Computed values

Task: estimate the r²SCAN+rVV10 result for a freestanding (111)-oriented monoclinic Hf0.5Zr0.5O2 (P21/c) thin film with a thickness of 5 cation layers (alternating Hf/Zr layers, coverage of 3 H2O per 49 Å² surface cell on each side) (remark: not checked against measurements; sensitive to the arrangement of H).
Answer: average bond length d_avg in cation layer 1 counted from the side where the vacuum level is higher 2.132 Å, average bond length d_avg in cation layer 2 counted from the side where the vacuum level is higher 2.130 Å, average bond length d_avg in cation layer 3 counted from the side where the vacuum level is higher 2.132 Å, average bond length d_avg in cation layer 4 counted from the side where the vacuum level is higher 2.130 Å and average bond length d_avg in cation layer 5 counted from the side where the vacuum level is higher 2.133 Å

Q: What does r²SCAN+rVV10 give for a free-standing (001) slab of tetragonal (P42/nmc) ZrO2 with 6 cation layers (planes indexed using lattice constants 3.6, 3.6, 5.2 Å, after adsorption of 4 H2O on each face of the 26 Å² cell) (remark: not checked against measurements; it may have no barrier to the lower form; only metastable)?
A: The mean nearest-neighbor cation–anion distance in cation layer 1 from the surface (two-face average) is 2.163 Å, the mean nearest-neighbor cation–anion distance in cation layer 2 from the surface (two-face average) is 2.158 Å and the mean nearest-neighbor cation–anion distance in cation layer 3 from the surface (two-face average) is 2.159 Å.

Q: What does r²SCAN+rVV10 give for a free-standing (100) slab of polar orthorhombic (Pca21) HfO2 with 12 cation layers (bulk P ∥ c, clean slab) (remark: not checked against measurements)?
A: The mean nearest-neighbor cation–anion distance in cation layer 1 from the surface (two-face average) is 2.047 Å, the mean nearest-neighbor cation–anion distance in cation layer 2 from the surface (two-face average) is 2.111 Å, the mean nearest-neighbor cation–anion distance in cation layer 3 from the surface (two-face average) is 2.125 Å, the mean nearest-neighbor cation–anion distance in cation layer 4 from the surface (two-face average) is 2.129 Å, the mean nearest-neighbor cation–anion distance in cation layer 5 from the surface (two-face average) is 2.130 Å and the mean nearest-neighbor cation–anion distance in cation layer 6 from the surface (two-face average) is 2.130 Å.